| Crystal | Space group | Method | Electron occupation of the 4p subshell per rubidium atom | Occupied Rb 4p band center relative to the valence band maximum [eV] | Electron occupation of the 4d subshell per palladium atom | Occupied Pd 4d band center relative to the valence band maximum [eV] | Electron occupation of the 3p subshell per aluminum atom | Occupied Al 3p band center relative to the valence band maximum [eV] |
|---|---|---|---|---|---|---|---|---|
| RbPdAlF6 | No. 62 | r2SCAN meta-GGA | 6.0 | -9.11 | 8.3 | -1.83 | 0.5 | -5.87 |